First-principles data

r²SCAN run on SrMgAg2Zn2 (P-3m1) finished: enthalpy of formation = -0.23 eV/atom
r2SCAN+rVV10 run on Fe2Cs9Se7 (P213, No. 198) finished: Fe–Se nearest-neighbor distance = 2.37 angstrom, Cs–Se nearest-neighbor distance = 3.40 angstrom